Q: What does r²SCAN+rVV10 on r²SCAN geometries give for the recoil ejection of O from the surface of Ir(111), with a quarter layer of O in fcc hollows (2×2) (oxygen at the very top of the slab, attached through 3 O–Ir bonds, recoiling perpendicularly outward, 0 K, 1.02 nm² cell) (remark: the same calculation in r2SCAN missed its lab check on differences between elements' cohesive energies)?
A: The E$_{removal}$ (neutral O to infinite separation, unrelaxed) is 4.91 eV.

Q: What does r²SCAN+rVV10 give for the reaction Si-C + CH3OH → Si-OCH3 + H-C of one molecule with one Si-C bond in amorphous SiBCN with 8 at.% H (Si$_{28}$B$_{24}$N$_{54}$C$_{8}$H$_{10}$ model) (pre-reactive complex, one typical scissile bond (1.81 Å), attack at Si bearing 2 N and 2 C, leaving-group C attached to 2 B and 2 Si at 81°, 104° and 132° to the scissile bond) (remark: the glass is a bond-switching model)?
A: The Si···C separation of the attacked centre and the leaving atom is 1.81 Å, the Si···O separation of the attacked centre and the guest molecule's O is 5.25 Å, the d(O_molecule–H_transferred) is 0.97 Å and the distance between the leaving C and the transferred H is 5.64 Å.

Q: What does RPBE on r²SCAN geometries give for the N knock-on in Ga1 N1 in P6$_{3}$mc (wurtzite phase, primary knock-on atom with 4 Ga nearest neighbors, 192-atom simulation cell, T = 0 K, initial velocity along [0.11 0.08 -0.19 -1], 10° from the vector to a nearest neighbor, aimed 0.3 Å wide of the Ga atom 1.9 Å ahead, one 32.6 eV recoil event) (remark: not checked against measurements)?
A: The highest potential energy of any trajectory frame, referenced to the ideal crystal is 25.83 eV.

Q: What does PBEsol on rescaled r²SCAN geometries give for a self-supporting film (orientation (010), thickness 0.8 nm) of Ru2 Si1 in Pnma (conduction along [001] at 300 K, 4 atomic planes thick) (remark: not checked against measurements)?
A: The conductance per unit width in the ballistic limit (Fermi energy shifted by -0.2 eV) is 3.56 G₀/nm, the conductance per unit width in the ballistic limit (Fermi energy shifted by -0.1 eV) is 3.37 G₀/nm, the conductance per unit width in the ballistic limit (Fermi energy shifted by +0.1 eV) is 4.30 G₀/nm and the conductance per unit width in the ballistic limit (Fermi energy shifted by +0.2 eV) is 4.10 G₀/nm.

Q: What does HISS give for a potassium substitutional on gallium (KGa) in β-Ga$_{2}$O$_{3}$ (on Ga bonded to 6 O at 2.00 Å on average, magnetization 1 μB per cell at charge -1 and 0 μB per cell at charge -2) (remark: one charge is never the lowest (negative U); such values missed their lab check)?
A: The Franck–Condon energy E$_{FC}$ in final charge state -1, from the ground-state geometry of initial charge state -2 is 1.30 eV, the Huang–Rhys factor for lattice relaxation after the charge-state change -2 → -1, evaluated in charge state -1 is 34, the effective mode energy in charge state -1, one-dimensional -1/-2 configuration coordinate is 33 meV, the Franck–Condon energy E$_{FC}$ in final charge state -2, from the ground-state geometry of initial charge state -1 is 1.42 eV, the Huang–Rhys factor for lattice relaxation after the charge-state change -1 → -2, evaluated in charge state -2 is 31 and the effective mode energy in charge state -2, one-dimensional -1/-2 configuration coordinate is 41 meV.

Q: What does PBEsol ΔSCF on r²SCAN+rVV10 geometries give for a C atom (in C4H11NSi; bonded to 2 H and C, and to 3 Mo of the surface) of reacted SiH3(NEt2) (split into C4H11NSi (on Mo) and 2 × H (on Mo)) on pristine Mo(110) (at a coverage of 0.89/nm²) (remark: its lab check passed, but had no case like this; other products may be lower)?
A: The BE(C 1s) relative to the Fermi edge with single-line experimental calibration is 284.64 eV.

Q: What does HSE06 give for a titanium substitutional on silicon next to a chlorine substitutional on carbon (TiSi–ClC) in 4H-SiC in P6$_{3}$mc (4H polytype, charge -1, spin 1, on the quasi-cubic site of C and the quasi-cubic site of Si, about Cs symmetry, nucleus: Ti with 4 C at 2.05 to 2.47 Å and 1 Cl at 2.37 Å, part of the defect and with the most spin) (remark: transition-metal guests' couplings missed their lab check; much of the isotropic part may be the PAW potential's error; the orbital term is left out, and may be large)?
A: The ⁴⁷Ti principal hyperfine coupling constant (smallest in magnitude) is 17.3 MHz, the intermediate-magnitude principal value of the ⁴⁷Ti hyperfine tensor is 31.0 MHz, the largest-magnitude principal value of the ⁴⁷Ti hyperfine tensor is 32.3 MHz and the core correction A$_{1c}$ to the isotropic ⁴⁷Ti HFCC is 34.9 MHz.

Q: What does transition-state theory on HSE06-D3(BJ)//r²SCAN+rVV10 give for the etch step (*N)2(*NH)Si(NH2) + HF(g) + HF(g) → (*N)(*NH)SiF(NH2) + *NH + HF(g) (HF breaking the Si-N back bond (to *N), with a second HF as the proton's relay) on β-Si$_{3}$N$_{4}$(0001) with surface densities of 6.0 NH$_{2}$/nm² and 6.0 NH/nm² (1.50 nm² slab cell) (remark: r2SCAN+rVV10 missed its lab check on barriers; a higher saddle may lie on the way; the products lie above the transition state; the saddle covers only a later part of the step; this method's largest rise lies between other states)?
A: The lg(k/s⁻¹) at 25 °C, reactant already adsorbed is -20.8, the lg(k/s⁻¹) at 250 °C, reactant already adsorbed is -6.5 and the lg(k/s⁻¹) at 600 °C, reactant already adsorbed is 1.1.

Task: estimate the r²SCAN+rVV10 result for AlN in the NaCl (B1) structure containing 25% magnesium and 25% germanium on the metal sites (σ = 0, single SQS configuration, Al$_{24}$Mg$_{12}$Ge$_{12}$N$_{48}$) (remark: the same calculation in HSE06 missed its lab check).
Answer: computed energy band gap (counting any defect levels) 2.9 eV

Task: estimate the LDA on r²SCAN+rVV10 geometries result for an orthorhombic (Pca2_1) Hf$_{0.5}$Zr$_{0.5}$O$_{2}$(001) ferroelectric capacitor with Au(111) electrodes at zero bias (8 cation planes thick, ordered alloy, fcc Au strained to fit the film, abrupt single-domain model, polarization counted from cubic fluorite, polarized from bottom to top, with one O moved from the film's outermost layer into the electrode at the bottom interface, one per 79 Å², neutral cell) (remark: the same calculation in r2SCAN+rVV10 missed its lab check; an electrode reconstructed; includes a change in the film far from the defect).
Answer: O transfer energy from the film into the electrode 3.08 eV

Q: What does r²SCAN ΔSCF on r²SCAN+rVV10 geometries give for a surface O atom (bonded to 2 Ga; 1.0 Å below the adsorbate-free surface's top heavy atom) beside the adsorbed product of the step O-H* + O-Ta(NMe2)4* → (O)2Ta(NMe2)3* + HNMe2 (earlier: Ta(NMe2)5 binds at O-H and loses NMe2 as HNMe2) on OH-terminated amorphous InGaZnO$_{4}$ (6.9 OH nm⁻²) (at a coverage of 0.86/nm²) (remark: its lab check passed, but had no case like this; one small patch, and a learned potential made the glass; the surface is metastable, as it has a lower form; the product may have lower forms)?
A: The binding energy E$_{b}$ of the oxygen 1s level with respect to the vacuum level of the surface without adsorbates (calibrated to one measured line) is 534.97 eV, the O 1s BE shift from the substrate signal is 0.42 eV, the initial-state component of the O 1s binding energy shift with respect to the substrate line is 0.04 eV and the final-state term of ΔE$_{B}$(O 1s) relative to the substrate peak is 0.38 eV.

Q: What does HSE06-D3(BJ)//r²SCAN+rVV10 give for the reaction Zr* + PMe3(g) → Zr(PMe3)* at a top Zr atom (originally bonded to 6 F; already out on the surface, 6.4 Å from its lattice site) on F-terminated m-ZrO$_{2}$($\bar{1}$11) (18.0 F nm⁻²) (after surface restructuring, in a cell of 1.33 nm²) (remark: not checked against measurements; a state may be metastable; the surface has many rebuilt forms, and lower ones may exist; the surface is metastable, as it has a lower form)?
A: The energy change on ligand uptake is -1.74 eV.